Simulation summary

Calculations on Se_O in monoclinic HfO₂ (on O bonded to 3 Hf at 2.08 Å on average, magnetization 1 μB per cell at charge +3 and 0 μB per cell at charge +2) with HISS (remark: it has rearranged away from the named sites; one charge is never the lowest (negative U); the host also self-traps holes; such values missed their lab check) yield a vertical photoluminescence energy for hole capture at charge +2 of 0.43 eV and an E_opt (vertical), hole photoionization to the valence band from charge +3 of 2.91 eV.